r2SCAN+rVV10 predicts that ClF3 on clean Ti(0001) (coverage 0.84 per nm², reacted: split into Cl (on Ti) and 3 × F (on Ti), 3 Cl-F bonds opened) (remark: the slab's magnetism is unchecked; the slab's magnetism is probably much exaggerated) has a shortest adsorbate–surface Cl–Ti distance of 2.48 Å and a shortest adsorbate–surface F–Ti distance of 2.05 Å.